DFT results

Al self-diffusion along the Σ19 (331)[1-10] symmetric tilt grain boundary in fcc Al | r²SCAN (remark: this method missed its lab check) | diffusion activation energy along [1$\bar{1}$0], including any defect formation: 0.80 eV
bulk diffusion of titanium in bcc tungsten | PBEsol (remark: the same calculation in r2SCAN missed its lab check) | Q (formation + migration): 5.29 eV
diffusion of Mn along the fcc Cu Σ5 (210)[001] symmetric tilt GB | PBEsol (remark: the same calculation in r2SCAN missed its lab check) | diffusion activation energy along [001], including any defect formation: 1.01 eV | diffusion activation energy along [1$\bar{2}$0], including any defect formation: 1.05 eV | minimum activation energy over directions, referenced to bulk diffusion: -1.02 eV | Q$_{gb}$ − Q$_{v}$ + E$_{seg}$ (minimum over directions, E$_{seg}$ < 0 for segregation): -1.19 eV
diffusion of H along the fcc Rh Σ5 (310)[001] symmetric tilt GB | RPBE (remark: the same calculation in r2SCAN missed its lab check) | diffusion activation energy along [001], including any defect formation: 0.14 eV | diffusion activation energy along [1$\bar{3}$0], including any defect formation: 0.09 eV | minimum activation energy over directions, referenced to bulk diffusion: -0.28 eV | Q$_{gb}$ − Q$_{v}$ + E$_{seg}$ (minimum over directions, E$_{seg}$ < 0 for segregation): -0.57 eV
Cu self-diffusion along the coincidence interface of Cu(111) with O-terminated α-quartz SiO2(0001), 4:1 coincidence cell, rotation angle 0°, SiO$_{2}$ strained by 2.8% and 2.8% | RPBE (remark: the same calculation in r2SCAN missed its lab check; an idealized interface; may depend on the cell's width) | diffusion activation energy along [$\bar{1}$01], including any defect formation: 0.98 eV | diffusion activation energy along [1$\bar{2}$1], including any defect formation: 0.98 eV | minimum activation energy over directions, referenced to bulk diffusion: -0.72 eV
C diffusion along the bcc Mo Σ3[1$\bar{1}$0](112) STGB | RPBE (remark: the same calculation in r2SCAN missed its lab check) | diffusion activation energy along [1$\bar{1}$0], including any defect formation: 1.88 eV | diffusion activation energy along [11$\bar{1}$], including any defect formation: 2.09 eV | minimum activation energy over directions, referenced to bulk diffusion: 0.64 eV | Q$_{gb}$ − Q$_{v}$ + E$_{seg}$ (minimum over directions, E$_{seg}$ < 0 for segregation): -0.60 eV
Ti self-diffusion along the (10$\bar{1}$2)[1$\bar{2}$10] STGB in hcp Ti | PBEsol (remark: the same calculation in r2SCAN missed its lab check) | diffusion activation energy along [1$\bar{2}$10], including any defect formation: 1.71 eV
C atom migration along the coincidence-matched Rh(111)/TiN(111) heterointerface with Ti-terminated TiN, 16:13 coincidence cell, rotation angle 13.9°, TiN strained by -0.4% and -0.4% | RPBE (remark: the same calculation in r2SCAN missed its lab check; an idealized interface; metastable, as the host can rebuild around the defect) | diffusion activation energy along [$\bar{1}$01], including any defect formation: 1.98 eV | diffusion activation energy along [1$\bar{2}$1], including any defect formation: 1.98 eV | minimum activation energy over directions, referenced to bulk diffusion: 0.44 eV | Q$_{gb}$ − Q$_{v}$ + E$_{seg}$ (minimum over directions, E$_{seg}$ < 0 for segregation): -0.27 eV
O diffusion along the coincidence interface of Cu(111) with Ta-terminated WC-type TaN(0001), 4:3 coincidence cell, rotation angle 30°, TaN strained by -0.6% and -0.6% | PBEsol (remark: the same calculation in r2SCAN missed its lab check; an idealized interface) | diffusion activation energy along [$\bar{1}$01], including any defect formation: 1.57 eV | diffusion activation energy along [1$\bar{2}$1], including any defect formation: 1.57 eV | minimum activation energy over directions, referenced to bulk diffusion: 0.99 eV | Q$_{gb}$ − Q$_{v}$ + E$_{seg}$ (minimum over directions, E$_{seg}$ < 0 for segregation): -1.75 eV
N diffusion in bulk hcp Ru | RPBE (remark: the same calculation in r2SCAN missed its lab check) | Q (formation + migration): 0.88 eV
C diffusion along the bcc Nb Σ3[1$\bar{1}$0](111) STGB | PBEsol (remark: the same calculation in r2SCAN missed its lab check; a lower structure of the clean boundary exists) | diffusion activation energy along [1$\bar{1}$0], including any defect formation: 1.28 eV | diffusion activation energy along [11$\bar{2}$], including any defect formation: 1.33 eV | minimum activation energy over directions, referenced to bulk diffusion: -0.16 eV | Q$_{gb}$ − Q$_{v}$ + E$_{seg}$ (minimum over directions, E$_{seg}$ < 0 for segregation): -0.72 eV
tellurium grain boundary diffusion in fcc silver at the Σ9 (221)[1$\bar{1}$0] symmetric tilt GB | PBEsol (remark: the same calculation in r2SCAN missed its lab check) | diffusion activation energy along [1$\bar{1}$0], including any defect formation: 0.67 eV | diffusion activation energy along [11$\bar{4}$], including any defect formation: 0.73 eV